{"formula": "splitting of chemisorbed CH3CCH3 into adsorbed CH3CCH2 and a hydrogen adatom on Si-terminated C54-type TiSi2(111)", "xc": "harmonic transition-state theory on optB88-vdW//rev-vdW-DF2", "remark": "the same calculation in rev-vdW-DF2 missed its lab check on barriers", "log10 of the forward rate constant in s⁻¹ (200 °C)": 8.7, "log10 of the forward rate constant in s⁻¹ (300 °C)": 9.4, "log10 of the forward rate constant in s⁻¹ (400 °C)": 9.8, "log10 of the backward rate constant in s⁻¹ (300 °C, per site at unit coverages)": 7.0}
{"formula": "amorphous Ga2O3", "case": "O atom (bonded to 3 Ga; to 4 Ga without the defect; 3.40 Å from the defect) at interstitial H (charge -1; as a hydroxyl; nearest metals Ga at 2.4 Å, Ga at 2.4 Å, Ga at 2.8 Å, Ga at 3.0 Å and Ga at 3.3 Å)", "xc": "LAK on r²SCAN geometries", "remark": "such values missed their lab check; a learned potential made the glass; metals trap two of the electrons, and in HSE06 such forms are almost never as stable as charge +1; includes a lasting rearrangement of the glass", "quadrupole coupling C_Q of ¹⁷O [MHz]": 4.88}
{"formula": "amorphous mixed oxide of indium, gallium and zinc in the atomic proportions 3:1:1", "case": "In atom (bonded to 6 O; 3.09 Å from the defect) at an O vacancy holding two H (charge +2; as one H on metal and a hydroxyl; the missing O was bonded to 3 In; nearest metals In at 1.8 Å, In at 2.5 Å, In at 2.7 Å, Zn at 3.3 Å and In at 3.5 Å)", "xc": "HSE06 on r²SCAN geometries", "remark": "such values missed their lab check, which had only other elements; a learned potential made the glass", "quadrupole coupling C_Q of ¹¹⁵In [MHz]": 277}
{"formula": "silicon (100)-(2×1) with a single hydrogen on each dimer atom", "case": "etch step (*Si)Si(OH)3 + H2O2(g) → *Si(OH) + Si(OH)4(g) (H2O2 breaking the last Si-Si back bond; once the site has reacted with 2 H2O), lateral cell area of 1.18 nm²", "xc": "transition-state theory on ωB97M-V//r²SCAN+rVV10", "remark": "r2SCAN+rVV10 missed its lab check on barriers; a lower path may exist", "log10 of the rate of crossing the barrier in s⁻¹ (from the gas at 1 Torr, per free site, 25 °C)": -11.6, "log10 of the rate of crossing the barrier in s⁻¹ (from the gas at 1 Torr, per free site, 250 °C)": -6.3, "log10 of the rate of crossing the barrier in s⁻¹ (from the gas at 1 Torr, per free site, 600 °C)": -3.2, "log10 of the rate constant of crossing the barrier in s⁻¹ (from the adsorbed state, 25 °C)": -7.5, "log10 of the rate constant of crossing the barrier in s⁻¹ (from the adsorbed state, 250 °C)": 0.7, "log10 of the rate constant of crossing the barrier in s⁻¹ (from the adsorbed state, 600 °C)": 5.1}
{"formula": "amorphous mixed oxide of indium, gallium and zinc in the atomic proportions 2:1:3", "case": "O atom (of a hydroxyl; neighbours Zn at 2.07 Å (which has 5 O), In at 2.23 Å (6 O), In at 2.30 Å (6 O); H at 0.986 Å; 0.99 Å from the defect) at interstitial H (charge +1; as a hydroxyl; nearest metals In at 2.3 Å, Zn at 2.5 Å, In at 2.6 Å, Zn at 3.0 Å and In at 3.1 Å)", "xc": "HSE06 ΔSCF on r²SCAN geometries", "remark": "a learned potential made the glass; without the cell's charged background, about 0.2 eV higher per unit of positive charge", "core-level O 1s binding-energy shift (relative to its element's mean in the defect-free film) [eV]": 1.02}
{"formula": "gas-phase reaction e + TiCl2I → TiClI + Cl⁺ + 2e", "xc": "PBE0-D3(BJ)//ωB97X-D3(BJ)", "remark": "not checked against measurements", "thermochemical threshold energy at 0 K [eV]": 17.38}
{"formula": "elementary step NHNH* + * → NHN* + H* on Cu(111)", "xc": "harmonic transition-state theory on rev-vdW-DF2", "remark": "this method missed its lab check on barriers", "log10 of the forward rate constant in s⁻¹ (200 °C)": 2.4, "log10 of the forward rate constant in s⁻¹ (300 °C)": 4.3, "log10 of the forward rate constant in s⁻¹ (400 °C)": 5.6, "log10 of the backward rate constant in s⁻¹ (300 °C, per site at unit coverages)": 5.8, "log10 of the reaction probability per collision from the gas (300 °C)": -4.5}
{"formula": "t-phase ZrO2 (space group P42/nmc) with 3.12 cation% Y and 3.12 cation% V", "case": "fully relaxed Zr30YVO64 supercell, one special quasi-random structure", "xc": "HSE06", "remark": "not checked against measurements", "calculated band gap (counting any defect levels) [eV]": 4.36}
{"formula": "dissociation of adsorbed TaHCl4 into TaCl4* and H* on Al-terminated Al3Ta(110)", "xc": "harmonic transition-state theory on optB88-vdW//rev-vdW-DF2", "remark": "the same calculation in rev-vdW-DF2 missed its lab check on barriers", "log10 of the forward rate constant in s⁻¹ (200 °C)": 9.5, "log10 of the forward rate constant in s⁻¹ (300 °C)": 10.1, "log10 of the forward rate constant in s⁻¹ (400 °C)": 10.5}
{"formula": "B1-phase AlN with Sc occupying 25% of cation sites", "case": "fully relaxed Al36Sc12N48 supercell, one special quasi-random structure", "xc": "HSE06 on r²SCAN+rVV10 geometries", "remark": "the same calculation in r2SCAN+rVV10 missed its lab check", "energy relative to the wurtzite phase [meV per formula unit]": 171.3}
{"formula": "single Ir adatom at an A-type step on Ir(111)", "xc": "transition-state theory on PBEsol with r²SCAN+rVV10's prefactor", "remark": "the same calculation in r2SCAN+rVV10 missed its lab check on barriers", "rate per path of descending the step by a hop (25 °C) [s⁻¹]": 2500, "rate per path of descending the step by a hop (100 °C) [s⁻¹]": 150000, "rate per path of descending the step by a hop (250 °C) [s⁻¹]": 1.7e+07, "rate per path of descending the step by a hop (400 °C) [s⁻¹]": 2.2e+08}
{"formula": "vacancy-compensated Mg-doped Pca2₁ HfO2, Mg on 3.12% of cation sites and vacancies on 1.56% of O sites", "case": "(001) epitaxial film, +3% biaxial strain, alloy modeled by one Hf31MgO63 SQS, polarization reversal of 32 formula units along the lowest path found without constraints", "xc": "r²SCAN+rVV10", "remark": "not checked against measurements; the path passes a structure below both polar states; its saddle is one of uniform reversal", "switching barrier [meV per formula unit]": 9.8}